Simulation summary

BaCoSn3 (I4mm) was studied in SevenNet-l3i5 (machine-learned potential), where its mean atomic volume equals 26.2 Å³/atom. orthorhombic AlLuN4O2Ta2 (Fmm2, no. 42) was studied in DFT (r2SCAN), where its mean atomic volume equals 12.3 Å³/atom. trigonal Co5Ge (P-3m1, no. 164) (at 10 gigapascals) was studied in DFT (r2SCAN), where its mean atomic volume equals 10.8 Å³/atom. trigonal C8Si5Ti3 (P3m1, no. 156) (+1% (11-20) biaxial strain) was studied in hybrid DFT (HSE06), where its mean atomic volume equals 11.4 Å³/atom.